First-principles data

Task: estimate the AM05 result for N substituting for O (6-fold site) in Rb2LaNb2O7Cl in P4/mmm (7.14% N) (remark: doubtful: differences from other cells or methods may come from unequal k-meshes, smearings or other settings).
Answer: maximum local spin moment 0.536 μ_B

Task: estimate the r2SCAN+rVV10 result for V$_\text{Zn}^{0}$ in tetragonal Co2 Zn1 Zr3 in P4/mmm, No. 123 (supercell size: 24 atoms) (remark: doubtful: the cells may be in different spin or electronic states, so their differences needn't come from the stated change).
Answer: electronic density of states near the Fermi level (within about 0.4 eV) 0.682 states/eV per atom and net magnetic moment of the simulation cell (spin only) 8.283 μ_B